DFT results

CH2CH2OH on Rh(111); rev-vdW-DF2; shortest C–Rh bond length between adsorbate and surface: 2.10 angstrom; shortest O–Rh bond length between adsorbate and surface: 2.21 angstrom; longest intra-adsorbate C-H bond length: 1.11 angstrom; internal C-C bond length of the adsorbate: 1.50 angstrom; carbon–oxygen bond length in the adsorbate: 1.46 angstrom; oxygen–hydrogen bond length in the adsorbate: 0.98 angstrom